Calculated properties

r²SCAN gives an O atom (bonded to 2 Ga and 1 Zn; 3.40 Å from the defect) at interstitial H (charge -1; as H on metal; nearest metals Ga at 1.6 Å, Zn at 2.5 Å, Zn at 2.8 Å, Ga at 3.1 Å and Ga at 3.2 Å) in non-crystalline InGaZnO₄ formed by cooling at 270 kelvin per picosecond (remark: not checked against measurements; a learned potential made the glass; usually not the lowest form at this charge; without the cell's charged background, about 0.2 eV higher per unit of positive charge; with the core hole its sign may differ) an O 1s XPS binding energy shift (initial-state approximation) referenced to the mean of all O sites in the defect-free film of 0.45 eV and an O 1s binding energy shift in the initial-state approximation, relative to the same atom without the defect of 0.01 eV.